Calculated properties

Calculations on the trigonal Pr2O3(0001)/rhombohedral Bi2Te3(0001) interface with r2SCAN+rVV10 with HSE06 band edges (remark: 4f levels left out) yield a VBO (film relative to the substrate) of -1.59 eV and a CBO (film relative to the substrate) of 3.52 eV.

With r2SCAN+rVV10, we obtain for La6TcCl10 (lanthanum technetium chloride) [P1] an E_form of -2.3 eV per atom.